Task: estimate the DFT-PBEsol result for a neutral Co vacancy (site 3 of 4) in NbCo9Al2 [P4/mmm] (48-atom cell).
Answer: density of states within about 0.4 eV of the Fermi level 1.288 states/eV per atom, spin polarisation near the Fermi level -56.19 %, net spin moment of the cell 35.5 μB and largest spin moment on one atom 1.517 μB

Q: What does DFT-HSE06 give for Sn substituting for Pd in B2 PdAl [Pm-3m] (1 in 16) (remark: doubtful)?
A: The substitution energy is 3.21 eV.

Q: What does rVV10 give for intermetallic NbCr (110) [Pm-3m, #221] (8.7 Å film)?
A: The surface energy is 2.78 J/m².

Q: What does PET-OMat-S (machine-learned potential) give for Hf_Ca in orthorhombic ZrCaO3 (1 in 8)?
A: The substitution energy is 2.50 eV.

Task: estimate the PET-OMat-S (machine-learned potential) result for intermetallic RuNi2Pt2Pd [I-4m2, #119].
Answer: volume 13.7 Å³ per atom

Task: estimate the SG4 result for the (11-20) surface of YZrB4 [P6/mmm] (4.8 Å film).
Answer: density of states within about 0.2 eV of the Fermi level 0.328 states/eV per atom

Task: estimate the HSE12s result for intermetallic Ir3Co (100) [Imm2, #44] (6.7 Å film).
Answer: net moment 1.06 μB per atom

Q: What does PBEsol+D3(BJ) give for CaGa2As2 (calcium gallium arsenide) [P6_3/mmc, #194]?
A: The theoretical gap between filled and empty levels is 0.000 eV.

Task: estimate the DFT-PBEsol result for intermetallic Ir8Pt [I4/mmm, #139] (remark: without LO-TO splitting).
Answer: top optical phonon 198 cm⁻¹

Q: What does vdW-DF-C09 give for a (010)-cut slab of TlCdSb (thallium cadmium antimonide) (about 10 Å thick, with In for the outermost Tl)?
A: The ionization potential is 4.07 eV.

Task: estimate the DFT-PBEsol result for intermetallic LaRuSn3 [I4mm, #107].
Answer: elastic constant C33 130.0 GPa, elastic constant C44 22.96 GPa, Poisson's ratio (Hill average) 0.339, longitudinal speed of sound in a polycrystal 3.990 km/s, transverse speed of sound in a polycrystal 1.971 km/s and elastic Debye temperature 226.8 K

Task: estimate the DFT-PBEsol result for CsCrTe2 (cesium chromium telluride) [R-3m, #166].
Answer: theoretical band gap 0.58 eV

Q: What does SevenNet-l3i5 (machine-learned potential) give for the (10-10) surface plane of MgLaPd2Ge2 (magnesium lanthanum palladium germanide) [P-3m1, #164] (3.7 Å film)?
A: The surface energy is 1.14 J/m².

Q: What does TM give for intermetallic Ru2CoNi3 [P3m1, #156]?
A: The net moment is 0.54 μB per atom.

Q: What does DFT-HSE06 give for V_C[0] (site 4 of 4) in Hf4Zr3C7 (hafnium zirconium carbide) [R-3m, #166] (42-atom cell)?
A: The density of states within about 0.4 eV of the Fermi level is 0.108 states/eV per atom.

Task: estimate the DFT-PBEsol result for Ba_Nb in fergusonite NbYO4 (1 in 4).
Answer: largest spin moment on one atom 0.637 μB

Task: estimate the r2SCAN+SOC result for InBi [P-6m2].
Answer: density of states within about 0.2 eV of the Fermi level 0.553 states/eV per atom and mean Fermi velocity 9.343 10⁵ m/s

Task: estimate the WC result for Au_Pt in intermetallic PtZn7 [Fm-3m, #225] (1 in 4).
Answer: density of states within about 0.4 eV of the Fermi level 0.283 states/eV per atom

Task: estimate the DFT-HSE06 result for Zr13Re2Te12 (zirconium rhenium telluride) [Cm, #8] (far pair) (remark: doubtful: it includes the strain energy of another functional's geometry).
Answer: interaction energy of the pair (negative for attraction) 0.919 eV

Q: What does rev-vdW-DF2 give for In_Si (site 2 of 5) in SnSi5 (tin silicide) [Cmc2_1, #36] (1 in 30) (remark: doubtful: it includes the strain energy of another functional's geometry)?
A: The substitution energy is 0.78 eV.

Q: What does SevenNet-l3i5 (machine-learned potential) give for a neutral Pt vacancy in MoRh4Pt4 [I4/mmm] (27-atom cell, from the pure elements)?
A: The defect formation energy is 1.25 eV.

Task: estimate the B3LYP+SOC result for V_S[0] (site 5 of 6) in Zn5Cd2S6Te [R3m, #160] (42-atom cell).
Answer: theoretical widest gap near the Fermi level 1.159 eV and theoretical gap between filled and empty levels 1.159 eV

Task: estimate the DFT-r2SCAN result for VNbO4 (vanadium niobium oxide) [Pmma, #51].
Answer: energy of formation -2.67 eV per atom

Q: What does PET-OMat-S (machine-learned potential) give for Co_Ni in MgNi2P2 (magnesium nickel phosphide) [I4/mmm, #139] (1 in 10)?
A: The substitution energy is -0.08 eV.

Q: What does rev-vdW-DF2 give for Nb_Ti[0] in NbTiSi2As2 [P4mm, #99] (24-atom cell, from the pure elements) (remark: doubtful: it includes the strain energy of another functional's geometry)?
A: The defect formation energy is 0.20 eV.

Task: estimate the DFT-HSE06 result for Mg_La[0] in double perovskite La2MgGeO6 (30-atom cell, from the pure elements) (remark: doubtful: it includes the strain energy of another functional's geometry).
Answer: defect formation energy 6.52 eV

Task: estimate the DFT-HSE06 result for V_S[0] (next to 2 Mo and 1 Ti) in a sheet of TiMoReS6 (titanium molybdenum rhenium sulfide) (27-atom cell).
Answer: work function 5.49 eV

Q: What does DFT (LDA) give for In5PAs4 [I4/mmm]?
A: The density of states within about 0.2 eV of the Fermi level is 0.552 states/eV per atom.

Task: estimate the DFT-HSE06 result for BeZn3HgTe5 (beryllium zinc mercury telluride) [P1, #1].
Answer: volume 28.6 Å³ per atom

Q: What does DFT-HSE06 give for the (110) surface of Ga2PSb [I-42d] (16.3 Å film)?
A: The theoretical smallest direct gap is 1.745 eV.

Q: What does DFT-r2SCAN give for the (100) surface plane of YMoO3 (yttrium molybdenum oxide) [Pnma, #62] (11.8 Å film) (remark: not the ground state)?
A: The mean distance to the nearest neighbour is 2.091 Å, the distance between the film's outermost nuclei is 10.38 Å and the shortest distance between two atoms is 1.978 Å.

Task: estimate the r2SCAN+SOC result for W_Mo in MoTi4C4N [R-3m, #166] (1 in 4) (remark: doubtful: it includes the strain energy of another functional's geometry).
Answer: substitution energy 0.05 eV